Simulation summary

formula & symmetry & experiment & theory & result \\
\hline
Tc$_{2}$VSi & Fm$\bar{3}$m & - & r2SCAN & volumetric mass density 8.67 g/cm^3; cohesive energy per atom 6.06 eV/atom; total density of states (TDOS) at E$_{F}$ 0.47 per eV per atom \\
CrSbS & P2$_{1}$3 & - & r2SCAN+rVV10 & volumetric mass density 5.75 g/cm^3; energy above the convex hull of competing phases 131 meV atom⁻¹; cohesive energy per atom 3.70 eV/atom \\
LaRhPtGeSi & P4/nmm & - & r2SCAN & volumetric mass density 9.67 g/cm^3; energy above the convex hull of competing phases -16 meV atom⁻¹; cohesive energy per atom 5.83 eV/atom; total density of states (TDOS) at E$_{F}$ 0.36 per eV per atom \\
ZnLaSi & I4$_{1}$md & - & r2SCAN & volumetric mass density 5.73 g/cm^3; energy above the convex hull of competing phases 16 meV atom⁻¹; cohesive energy per atom 4.06 eV/atom; total density of states (TDOS) at E$_{F}$ 0.61 per eV per atom \\
MoVO$_{3}$ & R$\bar{3}$ & - & r2SCAN+U & volumetric mass density 5.86 g/cm^3; energy above the convex hull of competing phases -2 meV atom⁻¹ \\
Ca4FeO5 & C2/m & - & r2SCAN+U & volumetric mass density 3.80 g/cm^3 \\
Cu$_{2}$LaBaO$_{6}$ & P4/mmm & - & r2SCAN & volumetric mass density 7.06 g/cm^3; energy above the convex hull of competing phases 54 meV atom⁻¹; cohesive energy per atom 4.98 eV/atom; total density of states (TDOS) at E$_{F}$ 0.26 per eV per atom \\
YK$_{3}$Cl$_{6}$ & Fm$\bar{3}$m & - & r2SCAN+rVV10 & volumetric mass density 2.09 g/cm^3; energy above the convex hull of competing phases 113 meV atom⁻¹; cohesive energy per atom 3.90 eV/atom \\
CoSe & P63/mmc & density 7.65 g/cm³ (NiAs type) & LDA & volumetric mass density 8.46 g/cm^3; total density of states (TDOS) at E$_{F}$ 0.86 per eV per atom \\
IrTeCl & P$\bar{3}$m1 & - & r2SCAN+D4 & volumetric mass density 8.25 g/cm^3 \\
Hf$_{2}$BaRaO$_{6}$ & P6$_{3}$/mmc & - & r2SCAN & volumetric mass density 8.54 g/cm^3; energy above the convex hull of competing phases 127 meV atom⁻¹; cohesive energy per atom 6.81 eV/atom \\
V2O5 & Fdd2 & V2O5 (Pmmn): cohesive energy 5.68 eV per atom (atomization enthalpy at 298 K, from measured heats, thermochemical cycle); V2O5 (orthorhombic, Pmmn): density 3.36 g/cm³ & r2SCAN & volumetric mass density 2.28 g/cm^3; cohesive energy per atom 5.79 eV/atom \\
TlCa$_{2}$Na & Fm$\bar{3}$m & - & r2SCAN & volumetric mass density 4.21 g/cm^3; energy above the convex hull of competing phases 27 meV atom⁻¹; cohesive energy per atom 2.14 eV/atom; total density of states (TDOS) at E$_{F}$ 0.38 per eV per atom \\
CaBeF4 & Fmm2 & - & PBE & volumetric mass density 2.79 g/cm^3; energy above the convex hull of competing phases 21 meV atom⁻¹; cohesive energy per atom 5.31 eV/atom \\
cobalt phosphosulfide & Pca2$_{1}$ & CoPS (pyrite-type derivative, tetragonal): density 5.08 g/cm³ (298 K, X-ray density) & r2SCAN & volumetric mass density 5.13 g/cm^3; energy above the convex hull of competing phases -90 meV atom⁻¹; cohesive energy per atom 4.30 eV/atom \\
potassium manganese fluoride & Cmcm & KMnF3 (cubic perovskite, Pm-3m): density 3.409 g/cm³ (298 K, X-ray density) & r2SCAN+U & volumetric mass density 3.47 g/cm^3; energy above the convex hull of competing phases 43 meV atom⁻¹ \\